Relaxed structures from a DFT study of the ligand transfer F* + In(CH3)3 → CH3* + InF(CH3)2, which hands CH3 to a top Sc atom (originally bonded to 5 F) on ScF3(100) at its fivefold site

They can include metastable forms and reference structures, such as a clean host or a free molecule. Learned potentials proposed many of the starting structures, and made any amorphous part.

A slab (C3F90H9InSc30), relaxed in r2SCAN+rVV10 with the first 35 atoms held:
133
Lattice="12.7155 0 0 0 12.7155 0 0 0 30" pbc="T T F"
F 8.837 1.39 6.002
F 1.21 3.934 6.002
F 6.298 6.477 6
F 11.379 9.02 6.001
F 3.749 11.561 6.002
Sc 8.912 1.263 7.825
Sc 1.282 3.806 7.824
Sc 6.368 6.349 7.822
Sc 11.455 8.892 7.823
Sc 3.825 11.435 7.824
F 10.866 0.598 7.906
F 0.639 1.844 7.917
F 3.237 3.141 7.907
F 5.725 4.387 7.915
F 8.323 5.684 7.906
F 10.812 6.931 7.918
F 0.694 8.227 7.902
F 3.183 9.474 7.919
F 5.78 10.771 7.904
F 8.268 12.017 7.918
F 4.487 0.663 8.087
F 6.963 1.904 8.101
F 9.573 3.205 8.089
F 12.049 4.447 8.099
F 1.943 5.748 8.091
F 4.419 6.989 8.096
F 7.029 8.292 8.088
F 9.506 9.533 8.1
F 12.117 10.835 8.087
F 1.877 12.076 8.102
Sc 0.005 0.001 8.293
Sc 5.091 2.544 8.293
Sc 10.177 5.087 8.293
Sc 2.548 7.63 8.292
Sc 7.634 10.173 8.293
F 8.977 1.143 10.011
F 1.356 3.725 9.97
F 6.41 6.206 9.967
F 11.484 8.841 10.007
F 3.873 11.327 9.96
F 12.591 0.101 10.204
F 5.01 2.69 10.208
F 10.097 5.198 10.207
F 2.514 7.748 10.208
F 7.623 10.342 10.201
Sc 1.281 3.816 11.922
Sc 6.369 6.352 11.918
F 6.976 8.272 11.877
Sc 3.815 11.445 11.91
F 1.885 12.03 11.936
F 4.4 0.66 12.003
Sc 8.902 1.259 11.986
F 6.97 1.862 11.988
F 9.523 3.185 12.009
F 12.074 4.421 12.005
F 1.89 5.735 12.039
F 4.445 6.958 12.03
Sc 11.451 8.887 11.985
F 0.677 1.902 12.099
F 10.839 6.972 12.143
F 0.665 8.301 12.129
F 9.523 9.505 12.13
F 12.048 10.825 12.125
F 5.727 10.861 12.101
Sc 0.009 0.003 12.238
F 3.188 3.217 12.216
F 5.76 4.447 12.226
F 8.271 5.74 12.202
F 3.231 9.533 12.21
Sc 7.618 10.159 12.241
F 10.823 0.658 12.272
Sc 5.093 2.541 12.271
Sc 10.177 5.074 12.274
Sc 2.553 7.631 12.273
F 8.305 12.055 12.27
F 8.799 1.469 14.027
F 1.175 3.872 14
F 6.337 6.556 13.986
F 11.505 8.837 14.037
F 3.765 11.577 13.988
F 0.315 0.047 14.186
F 5.148 2.428 14.229
F 10.242 5.016 14.235
F 2.557 7.533 14.233
F 7.344 9.907 14.161
F 8.2 12.058 15.717
F 10.846 0.644 15.834
F 9.492 9.492 15.813
Sc 1.271 3.829 15.914
Sc 6.35 6.374 15.898
F 12.073 10.83 15.936
Sc 3.804 11.457 15.903
Sc 8.899 1.229 15.982
Sc 11.411 8.91 16
F 3.143 3.193 16.095
F 5.75 4.491 16.114
F 8.216 5.734 16.135
F 3.182 9.582 16.089
Sc 0.017 0.008 16.218
F 9.539 3.105 16.244
F 4.481 6.958 16.235
F 10.807 7.026 16.233
F 0.59 8.296 16.203
Sc 7.602 10.159 16.223
F 4.422 0.589 16.267
F 7.033 1.849 16.322
F 0.678 1.95 16.281
F 12.129 4.414 16.288
F 1.887 5.671 16.296
F 5.64 10.811 16.28
Sc 5.1 2.543 16.367
Sc 10.162 5.066 16.381
Sc 2.529 7.639 16.373
F 6.947 8.206 16.392
F 1.955 12.053 16.357
H 9.219 12.419 17.617
H 10.323 9.835 17.796
F 7.998 10.405 18.02
F 12.484 12.62 18.126
H 10.059 1.266 18.18
F 4.986 2.654 18.194
F 10.098 5.084 18.214
F 2.557 7.771 18.203
H 12.151 9.811 18.159
C 9.456 0.389 18.429
C 11.124 9.786 18.535
H 8.563 0.649 18.992
H 10.974 8.933 19.192
In 10.873 11.769 19.511
C 11.597 12.194 21.49
H 11.678 0.554 21.638
H 12.575 11.736 21.63
H 10.913 11.789 22.236

A slab (C3F90H9InSc30), relaxed in r2SCAN+rVV10 with the first 35 atoms held:
133
Lattice="12.7155 0 0 0 12.7155 0 0 0 30" pbc="T T F"
F 8.837 1.39 6.002
F 1.21 3.934 6.002
F 6.298 6.477 6
F 11.379 9.02 6.001
F 3.749 11.561 6.002
Sc 8.912 1.263 7.825
Sc 1.282 3.806 7.824
Sc 6.368 6.349 7.822
Sc 11.455 8.892 7.823
Sc 3.825 11.435 7.824
F 10.866 0.598 7.906
F 0.639 1.844 7.917
F 3.237 3.141 7.907
F 5.725 4.387 7.915
F 8.323 5.684 7.906
F 10.812 6.931 7.918
F 0.694 8.227 7.902
F 3.183 9.474 7.919
F 5.78 10.771 7.904
F 8.268 12.017 7.918
F 4.487 0.663 8.087
F 6.963 1.904 8.101
F 9.573 3.205 8.089
F 12.049 4.447 8.099
F 1.943 5.748 8.091
F 4.419 6.989 8.096
F 7.029 8.292 8.088
F 9.506 9.533 8.1
F 12.117 10.835 8.087
F 1.877 12.076 8.102
Sc 0.005 0.001 8.293
Sc 5.091 2.544 8.293
Sc 10.177 5.087 8.293
Sc 2.548 7.63 8.292
Sc 7.634 10.173 8.293
F 8.924 1.165 10.01
F 1.294 3.717 9.969
F 6.438 6.265 9.959
F 11.54 8.771 9.968
F 3.911 11.375 10.011
F 12.675 0.124 10.207
F 5.063 2.59 10.206
F 10.115 5.226 10.211
F 2.449 7.725 10.207
F 7.528 10.343 10.201
Sc 1.27 3.807 11.924
Sc 6.363 6.355 11.909
Sc 11.454 8.894 11.917
F 9.531 9.511 11.91
Sc 8.913 1.267 11.987
F 9.504 3.203 12.001
F 12.066 4.428 12.047
F 1.879 5.73 12.04
F 4.437 6.952 12.004
F 6.963 8.279 11.97
F 12.078 10.81 12.007
Sc 3.825 11.433 11.988
F 1.906 12.065 12.013
F 10.828 0.644 12.138
F 6.981 1.871 12.148
F 3.178 3.196 12.057
F 5.778 4.443 12.066
F 3.219 9.511 12.116
F 4.445 0.643 12.158
F 0.657 1.904 12.203
F 8.273 5.77 12.211
F 10.839 6.991 12.207
F 0.638 8.284 12.232
Sc 7.644 10.164 12.231
F 8.3 12.063 12.25
Sc 5.084 2.554 12.252
Sc 10.17 5.084 12.277
Sc 2.547 7.623 12.271
F 5.745 10.828 12.265
Sc 0.011 12.708 12.275
F 9.017 1.39 14.034
F 1.3 3.891 14.001
F 6.269 6.425 13.99
F 11.323 9.054 13.987
F 3.658 11.401 14.036
F 4.945 2.836 14.18
F 10.223 4.979 14.236
F 2.617 7.57 14.231
F 7.812 9.857 14.175
F 0.033 12.607 14.235
F 4.416 0.68 15.79
F 6.984 1.966 15.801
Sc 1.268 3.829 15.921
Sc 6.349 6.359 15.906
Sc 11.444 8.908 15.895
F 5.75 10.788 15.864
F 8.259 12.048 15.864
Sc 8.872 1.268 15.996
Sc 3.835 11.475 15.995
F 0.649 1.951 16.122
F 8.22 5.731 16.101
F 10.829 7.032 16.108
F 0.594 8.281 16.129
F 10.751 0.611 16.175
Sc 5.074 2.564 16.247
F 1.889 5.692 16.225
F 3.225 9.58 16.206
Sc 7.645 10.147 16.203
F 9.508 3.131 16.326
F 3.117 3.223 16.344
F 12.13 4.429 16.292
F 5.727 4.525 16.331
F 4.507 6.991 16.266
F 6.99 8.204 16.314
F 9.588 9.506 16.342
F 12.069 10.748 16.292
F 1.963 12.083 16.303
Sc 12.713 0.002 16.379
Sc 10.167 5.077 16.374
Sc 2.55 7.649 16.373
H 7.407 1.091 17.736
H 4.867 12.538 17.729
F 5.283 2.155 18.047
F 7.52 10.38 18.112
H 8.915 0.076 18.15
F 12.662 0.106 18.21
F 10.102 5.245 18.199
F 2.511 7.671 18.207
H 4.763 10.727 18.154
C 8.092 0.71 18.493
C 4.756 11.767 18.492
H 8.452 1.521 19.122
H 3.892 11.975 19.118
In 6.721 11.996 19.512
H 8.098 10.766 21.496
C 7.111 11.228 21.482
H 6.363 10.487 21.757
H 7.096 12.035 22.214

A slab (C3F90H9InSc30), relaxed in r2SCAN+rVV10 with the first 35 atoms held:
133
Lattice="12.7155 0 0 0 12.7155 0 0 0 30" pbc="T T F"
F 8.837 1.39 6.002
F 1.21 3.934 6.002
F 6.298 6.477 6
F 11.379 9.02 6.001
F 3.749 11.561 6.002
Sc 8.912 1.263 7.825
Sc 1.282 3.806 7.824
Sc 6.368 6.349 7.822
Sc 11.455 8.892 7.823
Sc 3.825 11.435 7.824
F 10.866 0.598 7.906
F 0.639 1.844 7.917
F 3.237 3.141 7.907
F 5.725 4.387 7.915
F 8.323 5.684 7.906
F 10.812 6.931 7.918
F 0.694 8.227 7.902
F 3.183 9.474 7.919
F 5.78 10.771 7.904
F 8.268 12.017 7.918
F 4.487 0.663 8.087
F 6.963 1.904 8.101
F 9.573 3.205 8.089
F 12.049 4.447 8.099
F 1.943 5.748 8.091
F 4.419 6.989 8.096
F 7.029 8.292 8.088
F 9.506 9.533 8.1
F 12.117 10.835 8.087
F 1.877 12.076 8.102
Sc 0.005 0.001 8.293
Sc 5.091 2.544 8.293
Sc 10.177 5.087 8.293
Sc 2.548 7.63 8.292
Sc 7.634 10.173 8.293
F 8.937 1.18 9.997
F 1.309 3.709 9.973
F 6.42 6.218 9.974
F 11.532 8.806 9.972
F 3.893 11.324 9.972
F 12.675 0.117 10.208
F 5.069 2.679 10.208
F 10.105 5.199 10.208
F 2.468 7.762 10.209
F 7.546 10.307 10.205
Sc 1.272 3.808 11.927
Sc 6.36 6.351 11.926
Sc 11.449 8.895 11.926
Sc 3.822 11.436 11.924
F 4.418 0.653 11.996
Sc 8.909 1.261 11.979
F 9.493 3.206 12.044
F 12.063 4.397 12.045
F 1.855 5.742 12.022
F 4.428 6.938 11.994
F 6.95 8.275 11.956
F 9.522 9.492 11.986
F 12.051 10.817 12.042
F 1.897 12.031 11.995
F 10.838 0.668 12.143
F 6.967 1.865 12.104
F 3.192 3.23 12.095
F 10.862 6.981 12.124
F 0.695 1.894 12.205
F 5.772 4.438 12.232
F 8.272 5.767 12.211
F 0.649 8.309 12.222
F 3.231 9.523 12.199
F 5.729 10.841 12.219
F 8.304 12.051 12.193
Sc 5.081 2.542 12.256
Sc 10.174 5.086 12.268
Sc 2.546 7.624 12.271
Sc 7.632 10.158 12.262
Sc 0.009 12.709 12.274
F 8.947 1.326 13.995
F 1.309 3.898 14.009
F 6.288 6.524 13.999
F 11.336 8.96 14.003
F 3.734 11.592 13.99
F 4.886 2.506 14.222
F 10.291 5.139 14.221
F 2.626 7.523 14.228
F 7.663 9.93 14.208
F 0.077 12.597 14.231
F 6.974 1.923 15.858
Sc 1.29 3.807 15.928
Sc 6.366 6.382 15.912
Sc 11.439 8.89 15.92
Sc 3.81 11.449 15.9
F 8.27 12.064 15.881
Sc 8.904 1.257 15.99
F 9.58 3.153 16.001
F 10.788 0.6 16.13
F 0.675 1.932 16.114
F 8.228 5.727 16.095
F 0.6 8.246 16.089
F 3.198 9.575 16.133
F 5.673 10.793 16.074
F 5.721 4.498 16.157
F 4.451 0.587 16.302
Sc 5.108 2.536 16.29
F 12.164 4.437 16.297
Sc 10.182 5.061 16.347
F 1.934 5.656 16.26
F 4.511 6.978 16.292
F 10.841 7.029 16.286
F 9.585 9.499 16.298
Sc 7.637 10.183 16.331
F 12.092 10.725 16.292
F 1.965 12.052 16.286
F 3.147 3.174 16.353
Sc 2.549 7.624 16.368
F 6.994 8.205 16.371
Sc -0.001 12.701 16.376
H 7.767 0.625 17.917
H 8.39 2.396 17.926
F 7.568 10.52 18.139
F 12.693 0.11 18.206
F 5.426 2.49 18.174
F 9.983 4.933 18.17
F 2.472 7.711 18.196
C 8.36 1.41 18.39
H 9.312 1.072 18.791
In 6.832 1.965 19.974
H 7.84 4.489 19.983
H 6.021 12.09 20.018
H 6.138 4.536 20.511
C 5.75 0.229 20.638
H 4.678 0.415 20.556
C 7.088 4.006 20.608
H 7.407 4.071 21.648
H 5.974 12.706 21.678

A slab (CF89H3Sc30), relaxed in r2SCAN+rVV10 with the first 35 atoms held:
123
Lattice="12.7155 0 0 0 12.7155 0 0 0 30" pbc="T T F"
F 8.837 1.39 6.002
F 1.21 3.934 6.002
F 6.298 6.477 6
F 11.379 9.02 6.001
F 3.749 11.561 6.002
Sc 8.912 1.263 7.825
Sc 1.282 3.806 7.824
Sc 6.368 6.349 7.822
Sc 11.455 8.892 7.823
Sc 3.825 11.435 7.824
F 10.866 0.598 7.906
F 0.639 1.844 7.917
F 3.237 3.141 7.907
F 5.725 4.387 7.915
F 8.323 5.684 7.906
F 10.812 6.931 7.918
F 0.694 8.227 7.902
F 3.183 9.474 7.919
F 5.78 10.771 7.904
F 8.268 12.017 7.918
F 4.487 0.663 8.087
F 6.963 1.904 8.101
F 9.573 3.205 8.089
F 12.049 4.447 8.099
F 1.943 5.748 8.091
F 4.419 6.989 8.096
F 7.029 8.292 8.088
F 9.506 9.533 8.1
F 12.117 10.835 8.087
F 1.877 12.076 8.102
Sc 0.005 0.001 8.293
Sc 5.091 2.544 8.293
Sc 10.177 5.087 8.293
Sc 2.548 7.63 8.292
Sc 7.634 10.173 8.293
F 8.964 1.17 10.02
F 1.336 3.708 9.976
F 6.425 6.22 9.979
F 11.519 8.798 9.982
F 3.903 11.308 9.968
F 12.641 0.111 10.208
F 4.996 2.703 10.204
F 10.061 5.297 10.186
F 2.49 7.747 10.212
F 7.569 10.31 10.209
Sc 1.283 3.807 11.929
Sc 6.365 6.349 11.931
F 6.99 8.258 11.942
Sc 11.449 8.897 11.936
Sc 3.821 11.439 11.921
F 1.905 12.053 11.927
F 4.436 0.643 11.984
Sc 8.91 1.261 12.043
F 6.972 1.894 12.002
F 9.558 3.213 11.955
F 12.07 4.448 11.958
F 1.898 5.728 12.021
F 9.535 9.511 12.021
F 4.451 6.972 12.055
F 10.834 6.982 12.146
F 12.08 10.797 12.083
F 10.838 0.628 12.215
F 0.662 1.911 12.191
F 3.173 3.205 12.204
F 5.743 4.454 12.217
Sc 10.178 5.081 12.166
F 8.277 5.725 12.225
F 0.638 8.271 12.201
F 3.2 9.529 12.204
F 5.719 10.808 12.214
Sc 5.095 2.534 12.264
Sc 2.548 7.625 12.277
Sc 7.629 10.158 12.277
F 8.282 12.055 12.261
Sc 0.018 12.708 12.274
F 8.888 1.53 13.998
F 1.112 3.963 14.011
F 6.397 6.498 14.015
F 11.354 8.864 14.028
F 3.707 11.588 13.985
F 5.037 2.459 14.21
F 10.315 5.114 14.189
F 2.565 7.506 14.235
F 7.626 9.875 14.211
F 0.235 12.586 14.21
F 10.845 0.609 15.854
Sc 1.28 3.814 15.919
Sc 6.361 6.364 15.927
Sc 11.426 8.89 15.944
Sc 3.786 11.453 15.902
F 8.266 12.013 15.876
F 6.993 1.89 16.113
F 3.131 3.208 16.088
F 5.794 4.489 16.107
Sc 10.195 5.062 16.115
F 3.159 9.563 16.099
F 5.638 10.763 16.112
Sc 8.913 1.199 16.172
F 0.64 1.969 16.161
F 9.578 3.246 16.239
F 4.5 6.946 16.233
F 0.563 8.205 16.164
F 12.073 10.714 16.233
F 4.423 0.573 16.282
Sc 5.117 2.521 16.347
F 1.868 5.667 16.299
F 8.301 5.737 16.29
F 9.565 9.431 16.272
Sc 7.611 10.176 16.344
F 1.949 12.043 16.333
Sc 12.689 12.713 16.342
F 12.095 4.471 16.415
F 10.819 6.972 16.405
Sc 2.541 7.625 16.373
F 6.993 8.171 16.367
F 12.585 0.085 18.166
F 5.012 2.709 18.167
F 2.528 7.714 18.201
F 7.599 10.311 18.169
C 9.056 1.169 18.338
H 8.758 0.192 18.739
H 10.075 1.361 18.694
H 8.393 1.915 18.793

A slab (C3F90H9InSc30), relaxed in r2SCAN+rVV10 with the first 35 atoms held:
133
Lattice="12.7155 0 0 0 12.7155 0 0 0 30" pbc="T T F"
F 8.837 1.39 6.002
F 1.21 3.934 6.002
F 6.298 6.477 6
F 11.379 9.02 6.001
F 3.749 11.561 6.002
Sc 8.912 1.263 7.825
Sc 1.282 3.806 7.824
Sc 6.368 6.349 7.822
Sc 11.455 8.892 7.823
Sc 3.825 11.435 7.824
F 10.866 0.598 7.906
F 0.639 1.844 7.917
F 3.237 3.141 7.907
F 5.725 4.387 7.915
F 8.323 5.684 7.906
F 10.812 6.931 7.918
F 0.694 8.227 7.902
F 3.183 9.474 7.919
F 5.78 10.771 7.904
F 8.268 12.017 7.918
F 4.487 0.663 8.087
F 6.963 1.904 8.101
F 9.573 3.205 8.089
F 12.049 4.447 8.099
F 1.943 5.748 8.091
F 4.419 6.989 8.096
F 7.029 8.292 8.088
F 9.506 9.533 8.1
F 12.117 10.835 8.087
F 1.877 12.076 8.102
Sc 0.005 0.001 8.293
Sc 5.091 2.544 8.293
Sc 10.177 5.087 8.293
Sc 2.548 7.63 8.292
Sc 7.634 10.173 8.293
F 8.98 1.141 10.011
F 1.359 3.737 9.969
F 6.41 6.215 9.967
F 11.49 8.841 10.005
F 3.898 11.322 9.961
F 12.577 0.09 10.202
F 5.006 2.691 10.207
F 10.099 5.191 10.207
F 2.508 7.744 10.211
F 7.601 10.344 10.203
Sc 1.284 3.815 11.922
Sc 6.37 6.351 11.917
F 6.996 8.269 11.897
Sc 3.812 11.445 11.909
F 1.896 12.052 11.896
F 4.432 0.648 12.009
Sc 8.907 1.261 11.986
F 6.981 1.887 11.971
F 9.552 3.177 12.016
F 12.086 4.452 12.015
F 4.454 6.983 12.037
Sc 11.451 8.889 11.981
F 0.649 1.914 12.07
F 1.917 5.728 12.051
F 10.814 6.981 12.131
F 0.654 8.277 12.148
F 9.527 9.529 12.104
F 5.718 10.832 12.145
F 12.072 10.815 12.138
Sc 0.014 0.004 12.245
F 3.185 3.191 12.212
F 5.74 4.455 12.22
F 8.265 5.719 12.195
F 3.209 9.539 12.203
Sc 7.62 10.162 12.235
F 10.816 0.634 12.282
Sc 5.098 2.539 12.267
Sc 10.18 5.075 12.273
Sc 2.553 7.631 12.278
F 8.281 12.063 12.266
F 8.764 1.466 14.024
F 1.189 3.857 14
F 6.35 6.55 13.987
F 11.448 8.824 14.035
F 3.733 11.578 13.987
F 0.384 0.071 14.165
F 5.16 2.438 14.225
F 10.231 5.013 14.235
F 2.561 7.548 14.24
F 7.416 9.916 14.182
F 10.861 0.682 15.692
F 12.131 10.817 15.832
F 8.19 12.066 15.8
Sc 1.286 3.83 15.917
Sc 6.362 6.375 15.896
F 9.519 9.586 15.948
Sc 3.789 11.468 15.903
Sc 8.935 1.25 15.979
Sc 11.435 8.931 15.995
F 3.16 3.192 16.101
F 5.747 4.504 16.121
F 8.222 5.729 16.141
F 3.179 9.592 16.104
Sc 0.012 0.023 16.227
F 4.505 6.991 16.228
F 10.785 7.052 16.184
F 0.592 8.284 16.232
Sc 7.597 10.172 16.212
F 4.463 0.584 16.251
F 7.058 1.88 16.296
F 0.685 1.973 16.308
F 9.567 3.117 16.286
F 12.148 4.453 16.274
F 1.918 5.673 16.29
F 5.645 10.801 16.252
Sc 5.118 2.544 16.36
Sc 10.18 5.085 16.379
Sc 2.54 7.643 16.382
F 6.987 8.215 16.372
F 1.974 12.086 16.389
H 9.878 12.615 17.504
H 11.429 10.309 17.85
F 12.302 12.554 18.025
H 10.281 8.871 18.148
F 7.838 10.325 18.12
H 8.235 0.376 18.222
F 5.028 2.626 18.191
F 10.121 5.173 18.212
F 2.598 7.746 18.212
C 9.312 0.257 18.362
C 10.926 9.652 18.562
H 9.789 1.113 18.832
H 11.656 9.216 19.241
In 9.503 11.068 19.508
C 8.698 10.845 21.488
H 7.689 11.254 21.517
H 8.668 9.794 21.771
H 9.314 11.386 22.206
